According to r²SCAN, the (100) surface of HfAu4Ga [Cmmm] (7.3 Å film) has a surface energy γ of 1.05 J m-2.
According to GGA-PBEsol, a SrAl2Ge2O8(11-20) slab [P-3] (8.0 Å thick layer) has a surface energy γ of 1.29 J m-2.
According to MACE-MPA-0 (machine-learned potential), a Hf3Cu4Si2(10-10) slab [P-62m] (10.8 Å thick layer) has a surface energy γ of 2.10 J m-2.
According to PET-OMAD-S (machine-learned potential), an Y6AlSb2(10-10) slab [P-62m] (7.1 Å thick layer) has a surface energy γ of 0.89 J m-2.
According to r²SCAN, a Hf3Ge2(101) slab [P4/mbm] (8.1 Å thick layer) has a surface energy γ of 2.24 J m-2.
According to PET-MAD-S 1.6 (machine-learned potential), an IrPtSn4(101) slab [P4/mmm] (3.7 Å thick layer) has a surface energy γ of 0.78 J m-2.
At the r²SCAN level, a Hf2NiAsP(10-10) slab [P63/mmc] (6.5 Å thick layer) shows a surface energy γ of 1.89 J m-2.
At the GGA-PBEsol level, a hexagonal GOS(11-20) slab [P-3m1] (3.8 Å thick layer) shows a surface energy γ of 1.07 J m-2.
At the HSE level, a lanthanum scandate(11-20) slab [P-6m2] (11.9 Å thick layer) shows a surface energy γ of 1.70 J m-2.
At the MACE-MPA-0 (machine-learned potential) level, the (110) surface of SrSn2Te3 [Pmc21] (8.0 Å film) shows a surface energy γ of 0.24 J m-2.
According to GGA-PBEsol, a Co2Ag2Cu3(001) slab [C2/m] (11.8 Å thick layer) has a surface energy γ of 1.42 J m-2.
At the PET-OMat-S (machine-learned potential) level, a Nb5W2(100) slab [I4/mmm] (8.0 Å thick layer) shows a surface energy γ of 2.67 J m-2.
According to GGA-PBEsol, a Ca4Ag2Ga(10-11) slab [R-3m] (4.4 Å thick layer) has a surface energy γ of 0.71 J m-2.
At the MACE-MPA-0 (machine-learned potential) level, a SrCaNiZn(11-20) slab [R3m] (4.2 Å thick layer) shows a surface energy γ of 0.57 J m-2.
According to rev-vdW-DF2, the (010) surface of CuAl2Se3I [Cm] (5.8 Å film) (remark: doubtful: it includes the strain energy of another functional's geometry) has a surface energy γ of 0.61 J m-2.
At the GGA-PBEsol level, a TaIrZn2(110) slab [F-43m] (8.7 Å thick layer) shows a surface energy γ of 2.08 J m-2.